Simulation summary

* densified a-SiO2, one CH4 molecule, lowest-energy interstitial site of one cell, centre 2.91 Å from the nearest pristine host atom, shortest contact with the host H···O 2.46 Å: PBE0-D3(BJ) on r2SCAN+rVV10 geometries (remark: not checked against measurements; the glass is a bond-switching model) solution energy (from the free gas, negative if bound) -0.13 eV
* bare Cu(111), ordered monolayer of the carboxylic acid C12H24O2 (R-COOH → RCOO* + ½ H2, R = undecyl), 3.64 molecules per nm², 1 per cell: rev-vdW-DF2 (remark: this kind of calculation missed its lab check; such changes were mostly too negative) change in work function on coating -0.86 eV
* dissociative attachment of a free electron to RuBr2(CO)3 (gas phase, products RuBr(CO)3⁻ and Br): B2GP-PLYP-D3(BJ)//ωB97X-D3(BJ) (remark: not checked against measurements) thermochemical threshold energy at 0 K -0.64 eV
* indium gallium oxide (amorphous, 2 In per 1 Ga), Ga atom (bonded to 5 O; 3.32 Å from the defect) at an O vacancy (charge +2; the missing O was bonded to 3 In and 1 Ga; nearest metals Ga at 2.1 Å, In at 2.2 Å, In at 2.6 Å, In at 2.6 Å and Ga at 3.3 Å): HSE06 on r2SCAN geometries (remark: such values missed their lab check; a learned potential made the glass) quadrupole coupling C_Q of ⁷¹Ga -9.7 MHz